First-principles data

## Sc2AlN3 (C2/m)
MACE-MPA-0 (machine-learned potential) results
formation energy: -1.65 eV per atom

## CoNiGeSi (P2_1)
LDA results
remark: doubtful: it includes the strain energy of another functional's geometry
formation energy: -0.40 eV per atom

## ZnCd7Te8 (P3m1)
r²SCAN results
remark: doubtful: it includes the strain energy of another functional's geometry
formation energy: -0.55 eV per atom

## wurtzite CdSe
r²SCAN results
formation energy: -0.76 eV per atom
measured: formation enthalpy -136.6 kJ/mol, or -0.7079 eV/atom (α, 298.15 K, emf)

## Sn2SO3 (R-3m)
GGA-PBEsol results
formation energy: -1.27 eV per atom

## TiSiC2 (R3m)
PET-MAD-S 1.6+D3(BJ) (machine-learned potential) results
formation energy: -0.22 eV per atom

## Hf3Ta5C5 (Cm)
WC results
remark: doubtful: it includes the strain energy of another functional's geometry
formation energy: -0.72 eV per atom

## AgAuCu2In8 (P422)
GGA-PBE results
remark: doubtful: it includes the strain energy of another functional's geometry
formation energy: -0.04 eV per atom